DFT results

a rearranged form of amorphous InGaZnO4 with OH, after adsorbing 3.4 HF per nm², 1.16 nm² cell; r²SCAN+rVV10 (remark: a rebuilt layer, which a real surface needn't reach; from a provisional projection; one patch of a glass that a learned potential made); initial mean ICOHP of intact Ga–O backbonds, surface Ga later bonded to 1 added F: -6.07 eV; final-state average ICOHP of the unbroken back bonds to O of surface Ga atoms having 1 added F neighbours: -5.49 eV